Calculated properties

InCoFe (I4mm) by BEEF-vdW => magnetic moment 1.4 μB per atom
AgYO₂ (R3̄m) by rSCAN => theoretical band gap 2.9 eV